Computed values

The initial uptake of (tert-butyl)phosphine with no inhibitor on bare Si(100), with buckled dimers (p(2×2)) versus amorphous Si2N2O with 1.7 NH2, 3.4 OH and 3.4 NH per nm² (precursor at 10 Pa) was studied in transition-state theory on r²SCAN+rVV10 (no better than guessing on published processes) (remark: this method missed its lab check on sticking probabilities; first steps on ideal surfaces, not a film's selectivity; one patch of a glass that a learned potential made; the limits are for a further step that takes 1 s or no time; the slab has a lower form; this approach missed its lab check on selectivity; uptake on bare Si may be too low), where its lower limit of log10 of the uptake rate on bare Si over that on Si2N2O (500 °C) equals 10.6, its lower limit of log10 of the uptake rate on bare Si over that on Si2N2O (600 °C) equals 8.6, its upper limit of log10 of the uptake rate on bare Si over that on Si2N2O (500 °C) equals 15.4 and its upper limit of log10 of the uptake rate on bare Si over that on Si2N2O (600 °C) equals 15.3.